{"formula": "(110) ZnO2 surface", "sg": "Pa-3", "case": "3.4 Å film", "xc": "r²SCAN", "electron affinity χ [eV]": 4.30}